| compound | functional | interface energy [J/m²] |
|---|---|---|
| PdZn on β-Ga2O3(100) | r2SCAN | 1.44 |
| β-Ga₂O₃ (001) covered by BaSi | r2SCAN | -3.24 |
| AlN (0001) covered by Rh₂Sn | r2SCAN | 2.23 |
| c-BN (001) covered by NbH₂ | r2SCAN | 3.19 |
| SiGe (110) covered by RhSi | r2SCAN | 1.27 |
| 4H-SiC (0001) covered by VSi₂ | r2SCAN | 2.49 |
| CoAl on CdZnTe2(110) | r2SCAN | 1.31 |
| Si (110) covered by Ca₅Sb₃ | r2SCAN | 0.58 |
| β-Ga₂O₃ (100) covered by YAu | r2SCAN | -3.53 |
| diamond (110) covered by LaPd₃ | r2SCAN | 4.39 |
| β-Ga₂O₃ (010) covered by Co₂Si | r2SCAN | 1.78 |
| Si (100) covered by PdSi, with interfacial Ge | r2SCAN | 1.02 |